- trigonal Mn₂RuTe₆ (space group P3̄1m): r2SCAN+rVV10 energy per unit area required to peel a layer from the bulk 23.7 meV/Å², E_exfoliation 105 meV per atom, exfoliation energy E_exf with the layer frozen at its bulk geometry 34.4 meV/Å², E_exf (lower-energy stacking) 24.5 meV/Å², N(E_F) of the monolayer 0.38 per eV per atom
- MgAl2S4 (space group R-3m), (0001) surface, ending in S over Al, from the bulk band edges: r2SCAN+rVV10 ionization potential (IP) 5.61 eV
- rhombohedral YOF, Zr hopping between interstitial positions, doubly positive, unpaired electrons: 2: DFT (r2SCAN) (remark: In r2SCAN the search met a form with two or more host atoms on other elements' sites, 4.4 eV under the path's top; If the spin changes on the way, to 0 unpaired electrons, the barrier in r2SCAN could be as low as 4.44 eV; If the spin changes on the way, to 0 unpaired electrons, the barrier in HSE06 could be as low as 4.43 eV) migration energy barrier E_m parallel to the (0 0 1) plane 4.62 eV, upper-bound migration barrier for 3D percolation 5.07 eV
- tetragonal LaMgNiSn₂ (space group P4/nmm), (0 0 1) face, Sn-terminated, with La beneath: DFT (r2SCAN) E_vac − E_F 4.50 eV
- Ba2Mg12Sn7 (space group P-3), (11-20) surface, ending in Mg over Sn and, on the other side, ending in Sn over Mg: DFT (r2SCAN) averaged surface energy E_surf 0.76 J m⁻², directionally averaged mean tensile surface stress f 0.7 N/m
- monoclinic Ti₆C₅ (space group C2/m), (0 0 1) face, terminated by half a plane of C, with 3 Ti beneath: DFT (r2SCAN) isotropic part of the surface stress tensor (positive for tension) -0.8 N/m
- orthorhombic Sr₂GeO₄ (space group Fddd), V_Ge: r2SCAN with HSE06 band edges (remark: further charges may be stable) number of singly occupied orbitals in the -4 charge state 0.00
- diamond cubic Si, B_Si–As_Si center: hybrid DFT (HSE06) pairing energy (E_F at the VBM, positive = bound) 0.36 eV, pairing energy (E_F at midgap, positive = bound) 0.36 eV, pairing energy (E_F at the CBM, positive = bound) 0.36 eV, pairing energy (neutral defects, positive = bound) 1.51 eV